Calculated properties

| formula | symmetry | system | measured | method | result |
|---|---|---|---|---|---|
| Al3B5N8 | C2 | - | - | optB88-vdW | electron effective mass 0.98 electron masses |
| BePbF4 | Pnma, #62 | - | - | RPBE | computed band gap 5.3 eV |
| CeLaTe6 | - | two-dimensional crystal, in-plane strain: -1%, biaxial | - | PET-OMat-S (machine-learned potential) | energy relative to the unstrained cell 2.885 meV/atom; mean in-plane stress, positive in tension -1.950 N/m |
| InAuSb2 | C2/m, #12 | - | - | MACE-MPA-0 (machine-learned potential) | lowest optical phonon at the zone centre (negative if imaginary) 29.45 cm⁻¹ |
| 10H-ZnS | - | ε_[11-20] = -0.5%, uniaxial | unstrained ZnS (phase not stated): band gap 3.68 eV (bulk, approximate value) | PBE0@PBE | computed band gap 4.1 eV |
| CSi4 | R3m, #160 | - | - | GFN1-xTB (tight binding) | volume 17 Å³ per atom |
| rutile MgF2 | - | (001) in-plane biaxial strain of -3.6% | - | DFT-LDA | energy relative to the unstrained cell 18.80 meV/atom; mean in-plane stress, positive in tension -8.190 GPa |
| WSnS3Se | P3m1, #156 | - | - | rev-vdW-DF2 | volume 21 Å³ per atom |